Computed values

According to r2SCAN+rVV10, NaCrS₂ (sodium thiochromite) [Fd3̄m] has a ρ of 3.33 g/cc, an E_compound − E_competing phases of 29 meV atom⁻¹ and an E_coh of 4.01 eV per atom. In experiments on NaCrS2 (caswellsilverite, R-3m), the density is 3.3 g/cm³ (calculated from cell, X-ray).
At the r2SCAN meta-GGA level, Mg₂ScRuO₆ [Pc] shows a ρ of 4.50 g/cc and an E_coh of 5.59 eV per atom.
According to r2SCAN meta-GGA, PbPtF₆ [R3̄m] has a ρ of 7.87 g/cc and an E_coh of 3.71 eV per atom. In the lab, it shows a density of 7.98 g/cm³ (BaGeF6 type, powder).
According to HSE06 hybrid DFT, cubic double perovskite barium yttrium ruthenium oxide has a ρ of 6.46 g/cc.
At the r2SCAN+rVV10 level, arsenolite (As4O6) [Fd-3m] shows a ρ of 4.03 g/cc, an E_compound − E_competing phases of 8 meV atom⁻¹ and an E_coh of 4.22 eV per atom. Experiment gives As4O6 (Fd-3m) a density of 3.87 g/cm³ (cubic) and a cohesive energy of 4.1007 eV per atom (arsenolite, 0 K).
According to r2SCAN meta-GGA, Tm₅Al₂Si [I4/mcm] has a ρ of 8.04 g/cc, an E_compound − E_competing phases of 35 meV atom⁻¹ and a DOS at the Fermi level of 0.69 per eV per atom.
At the r2SCAN meta-GGA level, Sr₂Pd₂Cd [Immm] shows a ρ of 6.52 g/cc, an E_compound − E_competing phases of -6 meV atom⁻¹ and a DOS at the Fermi level of 0.44 per eV per atom.
At the r2SCAN meta-GGA level, MnCoAl₂ [I4/mmm] shows a ρ of 5.56 g/cc, an E_compound − E_competing phases of 80 meV atom⁻¹, an E_coh of 4.14 eV per atom and a DOS at the Fermi level of 0.40 per eV per atom.